Computed values

formula  symmetry  theory  imaginary part of the film's refractive index at 193 nm  193 nm refractive index (RI) of the film  thickness for OD 3 at 193 nm [nm]
La<sub>3</sub>Pt<sub>4</sub>In<sub>7</sub>  C2/m  r2SCAN, with independent particles  1.90  1.28  58